Computed values

niningerite (magnesium sulfide), (001)-oriented surface, 5.2 Å thick layer; GGA-PBEsol; E$_{vac}$ − E$_{CBM}$: 2.54 eV
SiCO4 (C2221), (110) surface, 9.0 Å film; RPBE; E$_{vac}$ − E$_{CBM}$: 3.54 eV
Hg$_{3}$B$_{2}$O$_{6}$ (R-3c, rhombohedral), free-standing 2D crystal, 1 monolayer; PBE+D3(BJ); E$_{vac}$ − E$_{CBM}$: 3.09 eV
PbSiGe2 (Cm), (010) surface, 4.2 Å film; r²SCAN; E$_{vac}$ − E$_{CBM}$: 4.32 eV